## Rb2Mg2SeS2 (No. 12)
r²SCAN+rVV10 results
calculated min. direct gap: 2.18 eV